Hf2Au2InGa (space group R3m), SL with (m, n) = (2, 2) | PET-MAD-S 1.6 (machine-learned potential) | volume 21 Å³/atom
Zn2VSe2S2 (space group P-4), 2 + 2 superlattice | PBEsol | density of states within about 0.4 eV of the Fermi level 0.318 states/eV per atom | spin polarisation near the Fermi level 89.93 % | largest spin moment on one atom 1.051 μB